Calculations on a surface Mo atom (bonded to O and 10 Mo, and to N of the adsorbate; 1.0 Å below the adsorbate-free surface's top heavy atom) beside intact adsorbed NH3 on Mo(110), with half a layer of O in threefold hollows (2×1) (coverage 0.89 per nm²) with r²SCAN on r²SCAN+rVV10 geometries yield a Bader charge of Mo (ground state) of 0.53 e and a Bader charge of Mo (with the core hole, counting its charge) of 0.09 e.